## a free-standing (-111) film of 6 cation layers cut from monoclinic (P21/c) HfO2, bare, doped with 1 Ce for Hf per 44 Å² cell, dopants in the second cation layer
PBEsol on r²SCAN+rVV10 geometries results
remark: the same calculation in r2SCAN+rVV10 missed its lab check
segregation energy from the film's middle (negative if favorable): -0.027 eV per Ce